DFT results

| Formula | System | Theory | Remark | Solute segregation energy to the energetically preferred site from a substitutional site in bulk NiAl (negative if bound) [eV] |
|---|---|---|---|---|
| substitutional Cl on the Ni site at the Σ3 (111)[1-10] symmetric tilt grain boundary of CsCl-type NiAl | areal solute density 1/0.57 nm⁻² | RPBE | not checked against measurements | -1.40 |